First-principles data

We ran r2SCAN+rVV10 on In2TeSe2 in C2, No. 5 and found that its net magnetic moment μ is 0.00 μ_B/atom.
We ran DFT (r2SCAN) on Li3Zn2Be2Al3S10 in I-42d, No. 122 and found that its net magnetic moment μ is 0.00 μ_B/atom.
When the (102) surface of CaBe2As2 in Pnma, No. 62 is calculated with r2SCAN+rVV10, the VBM depth below vacuum is 3.14 eV.
We ran DFT (PBEsol) on Ti3B4 in Immm, No. 71 and found that its V/N is 9.5 A^3/atom.
We ran DFT (r2SCAN) on the (0001) surface of B17N15 in R3m and found that its surface energy per unit area is 0.06 J/m2.
When KMo4C14S8 in P3, No. 143 is calculated with DFT (r2SCAN), the E_f is -0.47 eV/atom.
When NaSr3Be3(BO3)3F4 in R3m is calculated with DFT (r2SCAN), the net magnetic moment μ is 0.00 μ_B/atom.
When Al3VO6 in R3 is calculated with DFT (r2SCAN), the E_f is -3.10 eV/atom.